DFT results

r2SCAN+rVV10 gives SrCaCdAsP (Cmc21) an electrons per atom (filled shells, P 3p) of 4.9 and a band centre from the valence band top (filled shells, P 3p) of -1.92 eV.
r2SCAN+rVV10 gives monoclinic Bi5O7I an electrons per atom (filled shells, I 5p) of 5.5 and a band centre from the valence band top (filled shells, I 5p) of -0.94 eV.
r²SCAN predicts that ZrTi2Ga2 (P4/mbm) has an electrons per atom (filled shells, Ga 4p) of 2.5 and a band centre from the Fermi level (filled shells, Ga 4p) of -2.54 eV.
r2SCAN+rVV10 gives Ba2SbO2SI (P21/m, no. 11) an electrons per atom (filled shells, Ba 5p) of 5.9, a band centre from the valence band top (filled shells, Ba 5p) of -11.47 eV, an electrons per atom (filled shells, Sb 5s) of 1.4, a band centre from the valence band top (filled shells, Sb 5s) of -6.69 eV, an electrons per atom (filled shells, Sb 5p) of 1.9 and a band centre from the valence band top (filled shells, Sb 5p) of -3.16 eV.
r²SCAN predicts that Sc2Au3Zn (P-3m1, no. 164) has an electrons per atom (filled shells, Sc 3d) of 2.0, a band centre from the Fermi level (filled shells, Sc 3d) of -2.65 eV, an electrons per atom (filled shells, Au 5d) of 9.6, a band centre from the Fermi level (filled shells, Au 5d) of -5.17 eV, an electrons per atom (filled shells, Zn 3d) of 10 and a band centre from the Fermi level (filled shells, Zn 3d) of -7.53 eV.
r²SCAN predicts that BaAuGa3 (I4mm, no. 107) has an electrons per atom (filled shells, Ba 5p) of 5.9, a band centre from the Fermi level (filled shells, Ba 5p) of -13.41 eV, an electrons per atom (filled shells, Au 5d) of 9.6, a band centre from the Fermi level (filled shells, Au 5d) of -4.99 eV, an electrons per atom (filled shells, Ga 4s) of 1.3 and a band centre from the Fermi level (filled shells, Ga 4s) of -6.03 eV.
r²SCAN predicts that Sc3Nb2C4 (C2/m, no. 12) has an electrons per atom (filled shells, Sc 3d) of 1.7, an electrons per atom (filled shells, Nb 4d) of 3.9, an electrons per atom (filled shells, C 2p) of 3.3 and a band centre from the Fermi level (filled shells, C 2p) of -2.73 eV.
r2SCAN+U gives CoSbF5 (C2/c, no. 15) an electrons per atom (filled shells, Co 3d) of 7.1, a band centre from the valence band top (filled shells, Co 3d) of -2.22 eV, an electrons per atom (filled shells, Sb 5s) of 1.7, a band centre from the valence band top (filled shells, Sb 5s) of -5.86 eV, an electrons per atom (filled shells, Sb 5p) of 1.1 and a band centre from the valence band top (filled shells, Sb 5p) of -4.72 eV.
r2SCAN+U gives SrCu2GaF8 (P-1, no. 2) an electrons per atom (filled shells, F 2p) of 5.7 and a band centre from the Fermi level (filled shells, F 2p) of -5.70 eV.
r²SCAN gives UZr4N5 (I4/m, no. 87) an electrons per atom (filled shells, N 2p) of 4.0 and a band centre from the Fermi level (filled shells, N 2p) of -5.05 eV.
r²SCAN predicts that Pd4Zn8In (Pmm2, no. 25) has an electrons per atom (filled shells, Pd 4d) of 9.5, a band centre from the Fermi level (filled shells, Pd 4d) of -3.40 eV, an electrons per atom (filled shells, Zn 3d) of 10, a band centre from the Fermi level (filled shells, Zn 3d) of -7.73 eV, an electrons per atom (filled shells, In 5s) of 1.3 and a band centre from the Fermi level (filled shells, In 5s) of -5.97 eV.
r2SCAN+rVV10 predicts that Ba4BiSe2 (I41/amd, no. 141) has an electrons per atom (filled shells, Ba 5p) of 6.0, a band centre from the Fermi level (filled shells, Ba 5p) of -14.71 eV, an electrons per atom (filled shells, Bi 6s) of 1.8, a band centre from the Fermi level (filled shells, Bi 6s) of -10.61 eV, an electrons per atom (filled shells, Bi 6p) of 4.9 and a band centre from the Fermi level (filled shells, Bi 6p) of -2.08 eV.